According to r²SCAN+rVV10, a surface Si atom (bonded to 2 Si, and to 2 O of the adsorbate; 0.4 Å above the adsorbate-free surface's top heavy atom) beside reacted acetylacetone (enol) (split into C5H7O2 (on Si) and H (on Si)) on (2×2) adatom and rest-atom reconstruction of bare Si(111) (surface concentration Γ = 0.65 nm⁻²) (remark: the real surface's full reconstruction is left out; other products may be lower) has an interatomic distance between bonded Si atoms of 2.43 Å and a Si–O bond length to the adsorbate of 1.74 Å. At the r2SCAN level, Sn at the Σ11 (332)[1-10] symmetric tilt grain boundary in bcc Mo (substituting for Mo, 1.07 solute atoms per nm²) shows a minimum Sn-Mo distance of 2.77 Å, a Bader partial charge on the Sn solute of -0.16 e and an extra boundary-normal displacement of the grains compared with the clean boundary (positive = expansion) of 0.03 Å. At the rev-vdW-DF2 level, CH2CH(CH2)NH2 adsorbed on Al-terminated NiAl(100) shows a d(C_ads–Al_surf), shortest of 2.05 Å, a d(N_ads–Al_surf), shortest of 2.01 Å, a d_C–C of the adsorbed species of 1.54 Å and a r(C–N) within the adsorbate of 1.51 Å. At the r²SCAN+rVV10 on r²SCAN geometries level, an extra Ge atom in organosilicate glass (SiCOH) with one methyl group to three Si (charge +2, Fermi level at mid-gap, mean over cells' lowest sites) (remark: not checked against measurements; the glass is a bond-switching model) shows an incorporation energy with respect to bulk Ge of 4.37 eV and a solution energy relative to a free germanium atom of 0.31 eV. At the r²SCAN+rVV10 level, a freestanding ZrO2 membrane with (101) faces and 6 cation layers, derived from the tetragonal P42/nmc polymorph (indexed on a 3.6 × 3.6 × 5.2 Å cell, with 2 H2O taken up on each face, doped with 2 Y for Zr and 1 O vacancy per 45 Å² cell, dopants in the second cation layer) (remark: this method missed its lab check; includes a lasting rearrangement of the host) shows a ΔE_seg of Y from the middle of the slab (favorable if < 0) of -0.269 eV per Y. According to HISS, a C dangling bond (three Si back bonds) near the interface of SiO2 with the polar faces of 4H-SiC (0.8 Å into the 4H-SiC from interface 2, the C face, (000-1), of 4H-SiC against SiO2, total charge +1, reaction: among the atoms of C-H + H in a bond of the channel, a step that breaks C-H and Si-H and forms C-H and C-Si) (remark: one path at one site in one model; a more direct path may be much lower; the same calculation in HSE06 missed its lab check) has an activation barrier in the forward direction of 1.02 eV. According to HSE06 ΔSCF, a Hf atom (bonded to 2 F at 1.92 to 2.14 Å and 4 O at 1.95 to 2.25 Å; bonded to the added F; 0.9 Å into the orthorhombic Hf0.5Zr0.5O2 from the interface) at an O vacancy with added 2 F (charge 0; at the interface) in a stack of orthorhombic Hf0.5Zr0.5O2(100) on amorphous SiO2 (remark: atoms' shifts narrowly missed their lab check; one small model of the interface; the alloy is an ordered stand-in; the frozen core made Hf's shifts 21% too large in test molecules) has a ΔE_B(Hf 4f) relative to the same atom in the defect-free system of -0.04 eV. According to rev-vdW-DF2//r²SCAN+rVV10, the reaction O-AlMe2* + H2O2 → O-AlMe(OMe)* + H2O (oxidant's insertion; following O-H* + AlMe3 → O-AlMe2* + CH4; the grafted Al is bonded to one O and one OH of the surface) on OH-terminated α-cristobalite SiO2(101) with 4.9 OH nm⁻² as single silanols (cell area 1.63 nm²) (remark: not checked against measurements; a lower path may exist) has a reaction barrier with respect to the adsorbed initial state of 0.44 eV, an energy of the transition state with respect to the infinitely separated reactants of -0.37 eV, a reverse reaction barrier, measured from an intermediate of 4.54 eV and an overall barrier for reaction and desorption, taken as the largest uphill energy difference from any earlier to any later state of 1.03 eV. According to r²SCAN+rVV10, initially bare rutile SnO2(110), after replacing 7.0 O per nm² by S (1.29 nm² supercell) (remark: sensitive to the slab's thickness) has a no. of broken back bonds (whole cell) of 0. According to HSE06 on r²SCAN geometries, an O atom (bonded to 2 Ga and 1 Zn; 3.63 Å from the defect) at an O vacancy (charge +2; the missing O was bonded to 1 Ga and 3 Zn; nearest metals Zn at 2.2 Å, Ga at 2.2 Å, Zn at 2.2 Å, Zn at 2.6 Å and Ga at 3.2 Å) in amorphous phase of In-Ga-Zn-O with 2:1:3 cation stoichiometry (remark: such values missed their lab check; a learned potential made the glass; includes a lasting rearrangement of the glass) has a ¹⁷O QCC (C_Q) of 5.00 MHz. At the HSE06 on r²SCAN geometries level, an O atom (bonded to 3 In and 1 Ga; 2.88 Å from the defect) at an O vacancy (charge 0; the missing O was bonded to 3 In and 1 Ga; nearest metals Ga at 1.5 Å, In at 2.2 Å, In at 2.2 Å, In at 2.8 Å and In at 3.6 Å) in amorphous phase of In-Ga-Zn-O with 10:1:1 cation stoichiometry (remark: such values missed their lab check; a learned potential made the glass; the structure isn't a minimum in HSE06; includes a lasting rearrangement of the glass) shows a ¹⁷O QCC (C_Q) of -2.45 MHz. According to optB88-vdW//rev-vdW-DF2, the reaction Ta(CH3)3Cl2* + Al* → Ta(CH3)3Cl* + AlCl* on Al-terminated Al3Ta(110) precovered with 17.2 Al per nm² (1.4 nm² cell) (remark: the same calculation in rev-vdW-DF2 missed its lab check on clean surfaces' barriers; a lower path, on which other bonds change too, may exist; the clean surface's value is doubtful; it binds differently on the clean surface) has a change in transition-state energy from the clean surface, with both energies relative to the gas of 0.73 eV. At the r²SCAN on HSE06 geometries level, substitutional Mo on the Ga site (MoGa) in β-gallium oxide (charge +2, spin 1/2, on the Ga site with 6 O at a mean 2.00 Å, about Cs symmetry, nucleus: Ga with 6 O at 1.91 to 2.11 Å, 3.14 Å from the atom with the most spin, mean of 2 alike) (remark: the isotropic part lacks core polarization; in a test radical the isotropic part was over 25% off the all-electron value) shows a ⁶⁹Ga isotropic hyperfine coupling of 165 MHz and a Ga-69 dipolar hyperfine constant A_dip (A∥ = A_iso + 2A_dip) of 3.52 MHz. According to r²SCAN+rVV10, RuCp2 adsorbed on GaN(0001), with three F for every four top Ga atoms (0.95 intact molecules per nm²) (remark: the slab has an unscreened polarization field; a bond of the surface opens) has a length of the shortest adsorbate-to-surface C-Ga bond of 2.03 Å, a maximum change in C–H bond length upon adsorption of 0.111 Å, a maximum change in C–C bond length upon adsorption of 0.061 Å and a maximum change in Ru–C bond length upon adsorption of 0.054 Å. According to r²SCAN+rVV10, the etch step (*Ge)(*Si)GeH2 → the surface without it + GeH2(g) (GeH2 leaving; once the site has reacted with 1 H2) on hydrogen-passivated Si0.5Ge0.5(100)-2×1 surface with a single H bonded to every dimer atom (at the Ge that starts bonded to H at 1.53, H at 1.54, Si at 2.39 and Ge at 2.43 Å, whose 2.39 Å bond breaks, whose 2.43 Å bond breaks, 1.22 nm² cell) (remark: this method missed its lab check on barriers; no saddle was found; one random arrangement of the alloy) has a reaction barrier height of 4.16 eV. At the ωB97X-D3(BJ) level, gaseous MnCp(CO)(N2) (name: carbonyl(cyclopentadienyl)(dinitrogen)manganese) (remark: a ground state's spin is unsure) shows a sum of Hirshfeld spin populations on C and O of the carbonyl ligand of -0.04 and a Hirshfeld spin population on the dinitrogen ligand of 0.06. According to r²SCAN-D4/SMD//B3LYP-D4, the aqueous cleavage of the Si-O bond of Si(OSi(OH)3)F2-OSi(OH)3 (a cluster model of SiO2) by acid hydrolysis with H3O⁺ (plus 3 explicit H2O, etchant conc. 1 M, proceeding associatively) (remark: this method missed its lab check; probably too high, as the hydronium must stay beside the bond) has a ΔG of the reactant complex vs. separated reactants (25 °C) of 17.6 kJ/mol, a Gibbs free energy of the first transition state (Si-O bond formation) relative to the separated reactants at 25 °C of 52.7 kJ/mol, a Gibbs free energy of the first intermediate (adduct) relative to the separated reactants at 25 °C of 50.0 kJ/mol, a ΔG(separated reactants → TS2) at 25 °C (H transfer) of 71.3 kJ/mol, a ΔG(separated reactants → adduct Int2) at 25 °C of 69.5 kJ/mol and a free energy of the H-transfer transition state TS3 relative to the isolated reactants at 25 °C of 70.7 kJ/mol. According to r²SCAN ΔSCF on r²SCAN+rVV10 geometries, a surface Ni atom (bonded to H and 4 Si, and to B of the adsorbate; 0.2 Å above the adsorbate-free surface's top heavy atom) beside intact adsorbed BH3 on bare (010) surface of NiSi (space group Pnma, b < a and b < c) (surface concentration Γ = 0.89 nm⁻²) (remark: its lab check passed, but had no case like this; the thin slab distorts; the surface is metastable, as it has a lower form; its calibration, in a metal, may not carry over) has a binding energy of the Ni 2p3/2 photoemission line (zero at the Fermi level, calibrated using one measured line) of 853.09 eV. At the ωB97M-V//ωB97X-D3(BJ) level, gaseous VCl3(NiPr2)⁻ (triplet, anion of: trichloro(diisopropylamido)vanadium) (remark: the singlet is spin-contaminated, so the true gap is probably about twice this) shows a S–T gap E_singlet − E_triplet (without ZPVE) of 0.51 eV. According to r2SCAN, Ni at the metal/ceramic-type coincidence boundary joining Rh(111) to the Si-terminated (111) face of 3C-SiC (1 solute per 0.75 nm², 4:3 surface unit cell match, twist angle 30°, SiC strain 0.7% and 0.7%) (remark: not checked against measurements; an idealized interface, with no sites tried inside the SiC) has an E_seg at the most favorable segregation site, relative to a substitutional site in bulk Rh (negative if bound) of -0.11 eV. At the r²SCAN-D4//ωB97X-D3(BJ) level, CuCl + GeH4 → CuH(GeH3)Cl (gas phase, oxidative addition) (remark: the same calculation in ωB97M-V missed its lab check on transition metals' reaction enthalpies; a species has a lower, rearranged form; a species is a high-lying triplet, not what would really form) shows a ΔH_rxn at 298 K of 109.2 kJ/mol. According to rev-vdW-DF2, the reaction HCl* → Cl* + H* on Ni-terminated δ-Ni2Si(100) (axes b < a < c) precovered with 3.8 SiCl per nm² (supercell area of 1.05 nm²) (remark: this method missed its lab check on clean surfaces' barriers; the clean surface's value is doubtful) has a change in transition-state energy from the clean surface, with both energies relative to the gas of -0.19 eV. At the r2SCAN level, a Si dangling bond (backed by three Si, a centre of the Pb family) with added Cl near the interface of Si(110) surface covered with SiO2 (0.8 Å on the silicon side of interface no. 2) (remark: one site in one model; the site was built around H, so may be tight; a lower structure may be missing; not checked against measurements) shows a ΔE_rxn for passivation (ref. molecular Cl2, E_F at Si midgap, neg. = exothermic) of -1.75 eV and a HCl passivation energy E_pass with 1/2 H2 evolved (E_F = E_v + E_g/2 of Si, exothermic if negative) of -0.78 eV. At the r²SCAN+rVV10 level, Ti(NMe2)4 adsorbed on hydroxylated bixbyite In2O3(111), with 3.4 bridging OH per nm² (0.56 intact molecules per nm²) (remark: not checked against measurements; a bond of the surface opens) shows an adsorption energy, defined as E(adsorbate/surface) − E(surface) − E(free adsorbate) of -1.81 eV.